First-principles data

MgIrZn$_2$ (space group I-4m2) / DFT (PBEsol) / average DOS within approximately ±0.4 eV of the Fermi level 0.363 states/eV per atom
CaLa$_3$InSnGe$_4$ (space group Pm) / DFT (PBEsol) / average DOS within approximately ±0.4 eV of the Fermi level 0.436 states/eV per atom / energy relative to the composition-weighted average of La$_4$InSnGe$_4$ and Ca$_4$InSnGe$_4$ in their P4/m forms -5.503 meV/atom
MgScRhZn (space group F-43m), Cu substituting for Rh, 1 in 8 / DFT-LDA / average DOS within approximately ±0.4 eV of the Fermi level 0.592 states/eV per atom
ScZr$_4$Se$_8$ (space group R-3m), neutral Se-site vacancy ($\mathrm{V_{Se}}$) (4-fold site), 26-atom supercell / r²SCAN+D3(BJ) / average DOS within approximately ±0.4 eV of the Fermi level 0.424 states/eV per atom